Calculated properties

According to DFT-r2SCAN, indium at the Σ7 (321)[-111] symmetric tilt grain boundary in fcc copper (solute on the Cu site 1.1 Å away from the interface plane, boundary area of 0.96 nm² per solute atom) (remark: this method missed its lab check) has a segregation energy relative to a substitutional site in bulk Cu (negative = favorable segregation) of -0.45 eV.